Task: estimate the PBE+D3(BJ) result for a 2D form of monoclinic NbWTe₄ (space group Cm) (2 layers).
Answer: cleavage energy 0.68 J/m2

Q: What does r²SCAN+rVV10 give for a 2D form of orthorhombic Ge₂SeTe (space group Pmc2₁) (3 layers) (remark: doubtful: the cells may differ in a second way, such as a distortion that only some of them made, so their differences needn't come from the stated change)?
A: The cleavage energy is 0.58 J/m2.

Task: estimate the LDA result for a sheet of graphite (C) (space group P63/mmc) (5 layers) (remark: doubtful).
Answer: cleavage energy 0.13 J/m2

Task: estimate the PET-MAD-S 1.6+D3(BJ) (machine-learned potential) result for a sheet of InGaS2 (space group R3m) (1 layer).
Answer: cleavage energy 0.31 J/m2